crystal; symmetry; case; method; remark; result
A15 SnMo3; -; Al atom occupying a Sn lattice site, 1-in-8 replacement; r2SCAN; -; average DOS within approximately ±0.4 eV of the Fermi level 0.540 states/eV per atom
Y2C (yttrium carbide); #164; (11-20) slab, 7.1 Å thick; r2SCAN; -; surface formation energy 1.18 J m⁻²
La2Ir2Pt2P3 (lanthanum iridium platinum phosphide); #119; (100) slab, 4.1 Å thick; PBEsol; -; work function Φ 4.15 eV
K2TlBr3 (potassium thallium bromide); #71; -; HSE06; -; calculated minimum direct band gap 4.582 eV
In7P2As4Sb; #1; neutral As-on-P antisite (site 2 of 2), 42-atom supercell, referenced to the pure elements; MACE-MPA-0 (machine-learned potential); -; defect formation enthalpy ΔHf -0.13 eV
Sc2NiGa intermetallic; #123; -; HISS; -; "average DOS within approximately ±0.2 eV of the Fermi level 0.448 states/eV per atom; average Fermi velocity 5.370 10⁵ m/s"
Mn3Ga intermetallic; -; (10-10) slab, film thickness ~9 Å; HSE06; not the ground state; maximum site-projected spin moment 3.945 Bohr magnetons
Ru2CoNi2Al3 intermetallic; #160; -; r2SCAN; -; "average DOS within approximately ±0.2 eV of the Fermi level 0.559 states/eV per atom; DOS spin polarization near EF -55.56 %; maximum site-projected spin moment 2.167 Bohr magnetons"